First-principles data

solid Fe(C13H9)(C5H5) (C13H9 has SMILES c1ccc2c(c1)cc1cccc[c-]12) (molecular crystal, space group Cmc21, 2 formula units per primitive cell) was studied in rev-vdW-DF2 (remark: this method missed its lab check on differences between like compounds), where its zero-point energy change on sublimation equals -2.9 kJ mol⁻¹.
Within rev-vdW-DF2, solid Cr(C5H5)(allyl)(CO)2 (disordered molecular crystal modeled as ordered, space group P21/c, 8 formula units in the primitive cell) (remark: this method missed its lab check on differences between like compounds) is found to have a zero-point energy change on sublimation of -3.8 kJ mol⁻¹.